HISS gives the (100) surface of Pd3Cu7 (C2/m) (6.4 Å film) (remark: doubtful) a workfunction of 4.27 eV.

HSE06 predicts that the (010) surface of Pd5Au (C2/m) (4.1 Å film) has a workfunction of 4.50 eV.

r2SCAN+rVV10+SOC predicts that the (11-20) surface of NiTe (R3m) (5.2 Å film) has a workfunction of 4.67 eV.

HSE06 gives the (110) facet of Sc4SeTe4 (C2/m, #12) (7.5-Å-thick slab) a workfunction of 3.72 eV.

r²SCAN gives the (11-20) facet of AlSr (R-3m, #166) (11.2-Å-thick slab) a workfunction of 3.11 eV.

r²SCAN gives the (100) facet of NiO2Rb3 (P42/mnm, #136) (6.2-Å-thick slab) a workfunction of 2.13 eV.

HSE06 gives the (11-20) facet of In6Pd2Rh (P-3m1, #164) (8.9-Å-thick slab) a workfunction of 4.20 eV.

r2SCAN+SOC predicts that the (110) facet of Ge3LaPt (P2/m, #10) (12.0-Å-thick slab) has a workfunction of 3.73 eV.

r2SCAN+D3(BJ) gives the (001) facet of GeVY (P4/nmm, #129) (7.6-Å-thick slab) a workfunction of 2.55 eV.

r2SCAN+rVV10 gives a sheet of Hf3ZrSeTe7 (Cm) (2 layers) a workfunction of 4.90 eV.

PBEsol predicts that the (100) facet of Ga3LaNi (I-4m2, #119) (6.3-Å-thick slab) has a workfunction of 3.68 eV.

PBEsol gives the (110) facet of Co3Ti2Y (P4/mmm, #123) (10.5-Å-thick slab) a workfunction of 3.69 eV.